Simulation summary

Q: What does DD-PBE0 on HSE06 geometries give for the Ag_Zn–N_O center in wurtzite ZnO (charge 0, spin 1, about C1 symmetry, nucleus: Zn with 3 O at 1.95 to 1.98 Å and 1 N at 1.98 Å, 1.98 Å from the atom with the most spin) (remark: the ground state is unsure; the sign means little, as η is near 1)?
A: The CQ(⁶⁷Zn) is 5.35 MHz.